rev-vdW-DF2 gives a bilayer of α-In2Se3-type Al2Se3 (fourfold side down) in AbBcA BcCaB stacking (site letters run upward through the stack, cations lowercase and anions uppercase) (remark: not checked against measurements; rough, as the gap is nearly or fully closed) a change in electrostatic potential from the bottom vacuum to the top vacuum of -3304.0 mV, an interlayer shear mode (SM) frequency for rigid layers of 14.4 1/cm and an interlayer breathing mode frequency in the rigid-layer approximation of 25.9 1/cm.